Computed values

DFT-HSE06 predicts that a neutral vacant C site (site 2 of 6) in C$_3$Si$_2$ [Cm] (in the silicon-rich limit, using a cell of 50 atoms) has an E$_f$ of 3.89 eV.
DFT-PBEsol gives As$_6$BrCa$_4$ClO$_{24}$Pb$_6$ [P$\bar{3}$] a harmonic mean of the directional hole effective masses of 1.355 m₀, a shear modulus (VRH average) of 27.25 GPa, a Hill-averaged Young's modulus of 71.60 GPa, a highest Γ-point phonon frequency of the simulation cell of 867.1 cm-1, a ΔH$_{mix}$ relative to Ca$_2$Pb$_3$As$_3$O$_{12}$Cl (P63/m) and Ca$_2$Pb$_3$As$_3$O$_{12}$Br (P63/m) of 0.110 meV per atom and an isotropic Poisson ratio (VRH) of 0.314.
DFT-HSE06 predicts that GeNi$_4$Si$_5$Sn$_2$Sr$_4$ [Cm] (remark: doubtful: it includes the strain energy of another functional's geometry) has a ΔH$_{mix}$ relative to Sr$_2$Ni$_2$SnSi$_3$ (Cm) and Sr$_2$Ni$_2$SnGe$_3$ (Cm) of -2.364 meV per atom.
DFT-PBEsol gives V$_3$C (vanadium carbide) [Pmmn] (remark: without LO-TO splitting) a top zone-centre optical mode of 794 cm-1.
DFT-r2SCAN predicts that the (110) surface of V$_2$In intermetallic [I4/mmm] (6.7 Å thin film) has a density of electronic states g(E) within roughly 0.2 eV on either side of the Fermi level of 1.090 states/eV per atom.
BEEF-vdW predicts that the (11-20) surface of NaCuBrI [P3m1] (6.5 Å film) has an EA of 3.08 eV.
MACE-MPA-0 (machine-learned potential) gives the (11$\bar{2}$0) surface of BaIrNiZn intermetallic [R3m] (4.3 Å thin film) a surface energy γ of 0.98 J/m^2.
DFT-r2SCAN gives a neutral native Te interstitial in Hg$_2$Zn$_5$Te$_7$ (mercury zinc telluride) [R3m] (periodic cell with 42 atoms) a largest displacement of a host atom of 1.480 angstrom.
r²SCAN50 predicts that a neutral vacant Ti site in Br$_3$Cl$_3$Ti$_2$ [P$\bar{6}$2m] (periodic cell with 24 atoms) has a calculated E$_{LUMO}$ − E$_{HOMO}$ of 3.427 eV.
vdW-DF-cx gives Se incorporated on the N sublattice (site 1 of 4) in Sr$_2$TaN$_3$ (strontium tantalum nitride) [C2/c] (1 out of 12) a calculated largest spacing between adjacent energy levels near the Fermi level of 1.694 eV and a calculated E$_{LUMO}$ − E$_{HOMO}$ of 0.000 eV.
AM05 predicts that Hf$_3$CoSi$_3$ (hafnium cobalt silicide) [C2/m] (remark: doubtful: it includes the strain energy of another functional's geometry) has a formation energy from the elements of -0.95 eV/atom.
DFT-HSE06 predicts that As$_3$B$_8$P$_5$ [Cm] has a formation energy from the elements of -0.33 eV/atom.